Within r2SCAN, CoPb₂ (I4/mcm, No. 140) is found to have a lowest optical phonon at the zone centre (negative if imaginary) of 60.41 cm⁻¹.

SrB₂PtO₆ (R3̄, No. 148) (at 6 gigapascals) was studied in r2SCAN, where its lowest optical phonon at the zone centre (negative if imaginary) equals 127.8 cm⁻¹, its mean electronic relative permittivity equals 4.095, its long-wavelength refractive index (mean over directions) equals 2.023 and its birefringence (extraordinary less ordinary index) equals -0.342.

HfSeTe (P3m1, No. 156) (at 3 gigapascals) was studied in r2SCAN+rVV10, where its lowest optical phonon at the zone centre (negative if imaginary) equals 99.41 cm⁻¹.

CaRu₂O₆ (P3̄1m, No. 162) was studied in PBEsol, where its lowest optical phonon at the zone centre (negative if imaginary) equals 147.7 cm⁻¹.

SrClBr (R3̄m, No. 166) (using the BaClBr cell parameters) was studied in PBEsol, where its lowest optical phonon at the zone centre (negative if imaginary) equals 48.10 cm⁻¹.

SrMn₂F₆ (P3̄1m, No. 162) was studied in HSE06, where its lowest optical phonon at the zone centre (negative if imaginary) equals 94.99 cm⁻¹.

Within SevenNet-l3i5 (machine-learned potential), RhPt2Sn2 (P-3m1) (on the lattice of RhPt2Ga2) is found to have a lowest optical phonon at the zone centre (negative if imaginary) of 74.46 cm⁻¹.

Ti₂Pd₃ (C2/m, No. 12) was studied in HSE06 (remark: doubtful: it relaxed to a cell whose proportions differ from the given one's by over 8%), where its lowest optical phonon at the zone centre (negative if imaginary) equals 116.0 cm⁻¹.

PtPd₂Au (P4/mmm, No. 123) was studied in HSE06, where its lowest optical phonon at the zone centre (negative if imaginary) equals 112.4 cm⁻¹.

Mg₂Pd₃Sb (P3̄m1, No. 164) (+2.4% biaxial strain in (0001), no Poisson relaxation) was studied in r2SCAN, where its lowest optical phonon at the zone centre (negative if imaginary) equals 56.14 cm⁻¹.

Within PBEsol, ordered Mg₀.₇₅Zn₀.₂₅Se₀.₇₅Te₀.₂₅ (Pm, No. 6) is found to have a lowest optical phonon at the zone centre (negative if imaginary) of 44.97 cm⁻¹, a mean electronic relative permittivity of 5.606 and a long-wavelength refractive index (mean over directions) of 2.368.

Li2InBiTe4 (P2/m) was studied in PET-OMAD-S (machine-learned potential), where its lowest optical phonon at the zone centre (negative if imaginary) equals 32.20 cm⁻¹.